Computed values

Task: estimate the rev-vdW-DF2 result for the surface reaction NH<sub>3</sub>* + Cl* ⟶ NH<sub>2</sub>* + HCl* on the Mo(111) slab (remark: freeing the products takes more than this barrier; a reactant or product has no intact minimum).
Answer: breaking N-H bond distance at the TS 2.08 angstrom, TS H···Cl distance (bond formation) 1.32 angstrom, modulus of the imaginary harmonic frequency of the transition structure on a rigid slab 302 cm^-1, net Bader charge of the adsorbate at the transition state -0.58 e and ZPE correction to the forward barrier -0.15 eV